Within DFT-PBEsol, WTa3O8 [Pmmm] (+1.6% uniaxial strain along [100]) is found to have a density of states within about 0.4 eV of the Fermi energy of 0.466 states/eV per atom.
ordered Zn0.5Hg0.5Se [P4/mmm] (P = 1.5 GPa) was studied in LAK, where its mean atomic volume equals 22 Å³/atom.